Simulation summary

At the r2SCAN+rVV10 level, lithium permanganate in Cmcm shows a rigidity modulus of 27 GPa and an elastic modulus of 65 GPa. At the hybrid DFT (HSE06) level, Cs3K(SO4)Te in R3m shows a net magnetic moment μ of 0.00 μB/atom. At the the study of doping limits (r2SCAN, against HSE06's band edges) level, AgAuTeS3 in P2_1/m shows an EC − EF at the n-type doping limit of -0.35 eV, a Fermi-level limit for hole doping, measured upward from the top of the valence band of -0.53 eV and a min(n-type doping limit below CBM, p-type doping limit above VBM) of -0.53 eV. At the DFT (r2SCAN) level, the MnHfO3(0001) surface in R-3 (remark: on (0001), next to Mn and O) shows a DFT-r2SCAN energy of side-by-side H2 dissociation products of 0.73 eV. At the DFT (r2SCAN) level, the CrB-type YGe(010) surface in Cmcm shows an adsorption energy of intact H2 (r²SCAN) of -0.16 eV. According to hybrid DFT (HSE06), ordered CdTe0.5Se0.5 in Pna2_1 has a calculated energy gap of 1.50 eV. At the DFT (r2SCAN) level, the D023 Pd3Tl(001) surface shows a specific surface energy of 1.41 J/m². At the DFT (r2SCAN) level, Y3Zr2Sn2Bi in Cmcm (remark: the magnetic order is undecided) shows a net magnetic moment μ of 0.03 μB/atom. At the r2SCAN+rVV10 level, the Ga6Te5Se(10-12) surface in P-62m shows a specific surface energy of 0.62 J/m². At the DFT (r2SCAN) level, the (203) surface of AuReN2 in P42/mmc shows a work function of 5.10 eV. At the HSE06 without dispersion (on r2SCAN+rVV10's structures) level, Bi2Cr5O18 in C2 (scheme: MBD-FI, parts: layers) shows an exfoliation energy per unit area from dispersion-uncorrected HSE06 of -1.8 meV/Å^2. According to r2SCAN+rVV10, the molybdenum tetraboride(01-13) surface in P-3m1 has a specific surface energy of 3.01 J/m². At the DFT (r2SCAN) level, Ti12Cr3CuC14 in I4/m (spin-unpolarized) shows a heat of formation of -0.64 eV/atom. According to DFT (r2SCAN), the Zr6C5O(131) surface in C2/m has a specific surface energy of 1.65 J/m². According to DFT (r2SCAN), ScNb2N3 in C2/m has a density of 6.96 g cm⁻³, an energy relative to the most stable decomposition products of 146 meV per atom, a cohesive energy of 6.76 eV/atom and an electronic density of states at the Fermi level N(EF) of 0.35 per eV per atom. According to DFT (r2SCAN), Li2Pd2Se in Pn-3m has a calculated energy gap of 0.17 eV.